* Si dangling bond (backed by two Si and one O) with added O near the interface of HfO2/SiO2 on Si(001), 0.6 Å into the Si from interface 1, the upper (001) face of Si against SiO2: hybrid DFT (HSE06) (remark: one site in one model; the site was built around H, so may be tight; a lower structure may be missing; not checked against measurements) O binding energy at fixed charge state q = 0 (free-atom reference, positive = bound) 5.20 eV